At the r²SCAN+rVV10 with HSE06 band edges level, B on Ge's site in α-GeSe in Pnma (with the pure elements as reservoirs) (remark: not checked against measurements) shows a formation energy (E<sub>F</sub> = E<sub>g</sub>/2) of 1.53 eV and a thermodynamically stable charge state at E<sub>F</sub> = E<sub>VBM</sub> + E<sub>g</sub>/2 of 1 e.
At the ωB97X-D3(BJ) level, gaseous HfCl3(NEt2) (name: trichloro(diethylamido)hafnium) shows a shortest center-to-ligand Hf-Cl distance of 2.338 angstrom, a longest Hf–Cl distance from the central atom to a ligand of 2.352 angstrom, an internuclear separation R(Hf–N) of 1.971 angstrom, a narrowest Cl–Hf–Cl angle of 111 degrees, a largest Cl–Hf–Cl bond angle of 112 degrees and a minimum Cl-Hf-N angle of 107 degrees.
At the RPBE//r²SCAN+rVV10 level, the reaction Ga* + 3 F* + HCl(g) → Ga vacancy + GaF2Cl(g) + HF(g) at a top Ga atom (originally bonded to 5 F) on amorphous GaF3 (1.39 nm² cell) (remark: r2SCAN+rVV10 missed its lab check on which materials etch; one site of one small amorphous model) shows an overall reaction energy, normalized per atom removed of 1.29 eV.
According to r²SCAN+rVV10 on rescaled r²SCAN geometries, vacancy-trapped fluorine in Al in Fm-3m, No. 225 (F coordinated by 3 Al, vacancy formation energy included, F from HF releasing H<sub>2</sub>) (remark: not checked against measurements) has a dissolution energy neglecting zero-point vibrations of 0.34 eV and a ZPE-corrected solution energy (ZPE from r2SCAN) of 0.27 eV.
According to RPBE//rev-vdW-DF2, the reaction Ru(CH3)Cp(CO)2(g) + 6 (CH3)2NNH2(g) → Ru(s) + 6 CH3NCH2(g) + 6 HCN(g) + 2 CO(g) + 10 H2(g) (remark: this method missed its lab check, putting depositions too far uphill) has a reaction energy without zero-point or thermal corrections of 9.84 eV, a free energy of reaction, ΔG<sub>r</sub>, at 200 °C and a partial pressure of 1 bar for each gas of -4.88 eV, a free energy of reaction, ΔG<sub>r</sub>, at 300 °C and a partial pressure of 1 bar for each gas of -7.32 eV and a free energy of reaction, ΔG<sub>r</sub>, at 400 °C and a partial pressure of 1 bar for each gas of -9.79 eV.
At the r2SCAN level, the point defect Sc<sub>C</sub> in cubic diamond (C) (global-minimum configuration found for each charge state) shows an isotropic elastic dipole in charge state -1 with the Fermi level at the VBM (positive for lattice expansion) of 38.9 eV.
At the PBEsol on HSE06 geometries level, the point defect O<sub>P</sub> in zincblende InP (charge 0, spin 1/2, about Td symmetry, nucleus: P with 4 In at 2.56 Å, 7.23 Å from the atom with the most spin, mean of 12 alike, the higher in isotropic coupling's size of 2 such) shows a ∫(ρ↑ − ρ↓) dV over the atom's Voronoi cell of 0.001 electrons.
At the r2SCAN level, YRh5 in P6/mmm (remark: not checked against measurements; the lattice has imaginary phonons at 295 K in one or more functionals) shows an Y d contribution to the projected density of states at the Fermi level of 5 %, a percentage Rh s character of the projected density of states at the Fermi level of 5 %, a Rh-p fraction of the projected DOS at the Fermi energy of 2 % and a Rh d contribution to the projected density of states at the Fermi level of 88 %.
According to r²SCAN-D4/SMD//B3LYP-D4, the aqueous cleavage of the Si-Si bond of Si(SiH3)(OH)F-SiH3 (a cluster model of silicon) by water (3 further explicit waters, in pure water, associative path) (remark: this method missed its lab check) has a ΔG‡ at 25 °C (maximum rise in G from the reactants or any prior minimum) of 72.8 kJ mol⁻¹ and a log10(k<sub>Eyring</sub>/s⁻¹) per bond at 25 °C in pure water of 0.0.
According to r²SCAN-D4//ωB97X-D3(BJ), the gas-phase dissociation IrCp2 → IrCp + Cp (remark: not checked against measurements) has a bond strength (BDE, 0 K) of 4.43 eV.
According to scalar-relativistic LDA, an isolated pair of neutral Sc and Nb atoms (lowest electronic state found, relative to the separate atoms) (remark: not checked against measurements) has an interaction energy at a separation of 0.25 Å of 9046.5 eV, an interaction energy at a separation of 0.3 Å of 5989.3 eV, an interaction energy at a separation of 0.35 Å of 4103.6 eV, an interaction energy at a separation of 0.4 Å of 2829.1 eV, an interaction energy at a separation of 0.45 Å of 2021.7 eV and an interaction energy at a separation of 0.5 Å of 1488.3 eV.
At the r2SCAN level, the asymmetric (-3 1 7)/(0 0 -1) interface between MnP-type NiSi grains misoriented by 59° (remark: a lower structure may exist) shows a largest interstitial void radius (void center to nearest nucleus) of 2.19 angstrom.
At the ωB97M(2)//PBE0-D3(BJ) level, the gas-phase reaction Pt(PF3)4 → Pt(PF3)3 + PF3 (remark: not checked against measurements) shows a molar reaction enthalpy at 298 K of 123.6 kJ mol⁻¹.
At the r²SCAN+rVV10 level, the band of the symmetric N-H stretch of hydrogen-bonded NH2 bonded to Si (6 modes per cell) on β-Si<sub>3</sub>N<sub>4</sub>(10-10) with 4.5 NH<sub>2</sub>/nm² and 4.5 NH/nm² (cell covering 1.3 square nanometres) shows an average interatomic distance in the bonds that stretch of 1.017 angstrom, an axial component of the bond's Cartesian interatomic force constant of 39.5 eV/Å² and a H···N hydrogen-bond length of 2.13 angstrom.
At the r²SCAN-D4/SMD//B3LYP-D4 level, the aqueous cleavage of the B-O bond of [B(OH)3-OH]⁻ by HF (3 further explicit waters, etchant at 1 mol/L, dissociative path) (remark: this method missed its lab check; the change with temperature is unreliable) shows a base-10 logarithm of the per-bond Eyring rate in s⁻¹ at 80 °C and an etchant concentration of 1 mol L⁻¹ of 8.4.
At the PBE0-D3(BJ)//ωB97X-D3(BJ) level, the gas-phase ion-pair formation e⁻ + SnClI2 → SnI2⁺ (rearranged) + Cl⁻ + e⁻ (remark: not checked against measurements) shows a thermochemical threshold at 0 K of 7.28 eV.
According to PBEsol ΔSCF on r²SCAN+rVV10 geometries, an O atom (in a molecule with no bond to the surface; bonded to C; accepting 3 H bonds from O) of intact adsorbed hexafluoroacetylacetone (enol) on hydroxylated α-Al2O3(0001), with 15.3 bridging OH per nm² (coverage 0.73 per nm²) (remark: its lab check passed, but had no case like this; at best metastable, as a reacted form is lower; less sure, as electrons probably drifted into a level that the hole pulls down; a charge-transfer final state, so the main line may lie higher) has a BE(O 1s) relative to E<sub>vac</sub> of the surface prior to adsorption (single-line experimental calibration) of 537.30 eV and an O 1s binding energy shift relative to the substrate peak of 2.96 eV.
At the PBEsol level, Fe at the Σ9 (114)[1-10] symmetric tilt grain boundary in bcc Mo (one solute atom per 0.84 nm²) (remark: the same calculation in r2SCAN missed its lab check) shows an energy change on moving the solute from a substitutional site in bulk Mo to the most stable segregation site of -1.22 eV.
According to LAK on r²SCAN geometries, a Ga atom (bonded to 5 O; 2.70 Å from the defect) at interstitial H (charge -1; as a hydroxyl; nearest metals Ga at 2.4 Å, Ga at 2.5 Å, In at 2.7 Å, In at 2.7 Å and Ga at 2.7 Å) in a-In-Ga-O (cation ratio In:Ga = 1:1) (remark: such values missed their lab check; a learned potential made the glass; metals trap two of the electrons, and in HSE06 such forms are almost never as stable as charge +1; includes a lasting rearrangement of the glass) has a ⁷¹Ga quadrupolar coupling constant C_Q of -15.0 MHz.
At the scalar-relativistic r²SCAN level, an isolated neutral Zn–La atom pair (lowest-energy state found, μ > 0 for La(δ+) polarity) shows a dipole moment at R = 1.3 Å of 6.15 D, a dipole moment at R = 1.4 Å of 6.39 D, a dipole moment at R = 1.5 Å of 6.48 D, a dipole moment at R = 1.6 Å of 6.47 D, a dipole moment at R = 1.8 Å of 6.32 D and a dipole moment at R = 2 Å of 2.70 D.
At the r²SCAN+rVV10 level, AlMe3 adsorbed on amorphous SiO2 with 4.1 Si-CH3 per nm² (molecular adsorbate, areal density 0.69 nm⁻²) (remark: not checked against measurements; one small patch, and a learned potential made the glass; counts from the monomer, though the vapour can be largely dimers; at best metastable, as a reacted form is lower in r2SCAN+rVV10) shows an E<sub>ads</sub> (negative for stable adsorption) of -0.81 eV.
According to a collision-limit estimate on r²SCAN-D4//PBE0-D3(BJ), the gas-phase reaction InH3(PMe3) → InH3 + PMe3 (remark: not checked against measurements) has a log10(k∞,max/s⁻¹) at 200 °C of 6.8, a log10(k∞,max/s⁻¹) at 300 °C of 8.5 and a log10(k∞,max/s⁻¹) at 400 °C of 9.8.
According to HSE06, the point defect Gd<sub>Si</sub> in zincblende GeSi (atoms exchanged with reservoirs of the pure elements) (remark: the guest's 4f shell is frozen; not checked against measurements) has a formation energy (E<sub>F</sub> = E<sub>g</sub>/2) of 1.88 eV, a thermodynamically stable charge state at E<sub>F</sub> = E<sub>VBM</sub> + E<sub>g</sub>/2 of -1 e and an E<sub>f</sub>(q = -1, E<sub>F</sub> = E<sub>VBM</sub>) of 2.43 eV.
At the HSE06 level, As on Si's site next to interstitial F in diamond cubic Si in Fd-3m (charge +1, spin 1/2, about Cs symmetry, nucleus: Si with 4 Si at 2.34 to 2.36 Å, 5.51 Å from the atom with the most spin, mean of 2 alike) (remark: this charge is never the stable one; probably depends on the cell's size) shows a ∫(ρ↑ − ρ↓) dV over the atom's Voronoi cell of 0.012 electrons, a site-projected net spin of s character (PAW sphere) of 0.003 electrons and a p contribution to the site's PAW-sphere spin magnetisation of 0.004 electrons.
According to HSE06 ΔSCF on r²SCAN+rVV10 geometries, a surface Zr atom (bonded to 7 O; 1.5 Å below the adsorbate-free surface's top heavy atom) beside reacted benzotriazole (split into C6H4N3 (on Zr) and H (on O)) on surface-hydroxylated m-ZrO<sub>2</sub>(-111) (4.5 OH_br/nm²) (0.75 nm⁻² coverage) (remark: its lab check passed, but had no case like this; its calibration, in a metal, may not carry over; other products may be lower; less sure for a transition metal in a compound) has a BE(Zr 3d5/2) relative to E<sub>vac</sub> of the surface prior to adsorption (single-line experimental calibration) of 185.88 eV.
At the r²SCAN+rVV10 level, Ruddlesden-Popper Ca2SnO4 (stress-free, space group Pbca) (remark: not checked against measurements) shows an O-projected weight of the valence band edge of 0.93, a Ca-projected weight of the valence band edge of 0.05, an O contribution to the conduction band minimum of 0.46, a Sn contribution to the conduction band minimum of 0.31 and a Ca contribution to the conduction band minimum of 0.23.
At the r2SCAN level, an O atom (bonded to 3 In and 1 Ga; 2.78 Å from the defect) at an O vacancy holding one H (charge +1; as H on metal; the missing O was bonded to 3 In and 1 Ga; nearest metals Ga at 1.7 Å, In at 2.2 Å, In at 2.5 Å, Ga at 3.3 Å and In at 3.4 Å) in a-In-Ga-O (cation ratio In:Ga = 3:1) (remark: not checked against measurements; a learned potential made the glass; without the cell's charged background, about 0.2 eV higher per unit of positive charge; with the core hole its sign may differ) shows an O 1s binding energy shift in the initial-state approximation, relative to the O mean in the pristine film of 0.33 eV and an initial-state contribution to the O 1s binding energy shift, referenced to the same atom with no defect present of 0.13 eV.
According to RPBE//rev-vdW-DF2, the reaction Rh(hfac)* → Rh* + hfac* on Rh(111) (hfac: hexafluoroacetylacetonate) has an activation barrier relative to the adsorbed reactant of 0.54 eV.
At the HSE06 on r²SCAN+rVV10 geometries level, 2D NbOBr<sub>2</sub> (monolayer, NbOI<sub>2</sub> prototype) (ε<sub>biaxial</sub> = +2%, optimised from a polar initial guess) (remark: not checked against measurements) shows a computed band gap E<sub>g</sub> of 1.93 eV.
At the r²SCAN ΔSCF level, an O atom (of a hydroxyl; neighbours Ga at 1.94 Å (which has 5 O), Zn at 2.25 Å (5 O), In at 2.39 Å (5 O); H at 0.969 Å; 0.97 Å from the defect) at an O vacancy holding two H (charge +2; as one H on metal and a hydroxyl; the missing O was bonded to 3 In and 1 Zn; nearest metals In at 2.0 Å, In at 2.3 Å, In at 2.4 Å, Zn at 2.4 Å and Zn at 3.0 Å) in amorphous InGaZnO<sub>4</sub> (remark: a learned potential made the glass; without the cell's charged background, about 0.2 eV higher per unit of positive charge) shows an O 1s binding energy relative to the average for oxygen in the defect-free film of 1.89 eV.
According to a collision-limit estimate on CCSD(T)//PBE0-D3(BJ) with Lindemann falloff, the gas-phase reaction IrH(PF3)4 → IrH(PF3)3 + PF3 (remark: not checked against measurements) has an upper bound on the rate constant as log10(k/s⁻¹), 300 °C, 100 Pa N<sub>2</sub> of 5.6.
At the a collision-limit estimate on r²SCAN-D4//PBE0-D3(BJ) with Lindemann falloff level, the gas-phase reaction CH3NCCH2 → CH2CN + CH3 (remark: not checked against measurements) shows an upper bound on the rate constant as log10(k/s⁻¹), 300 °C, 100 Pa N<sub>2</sub> of -2.6.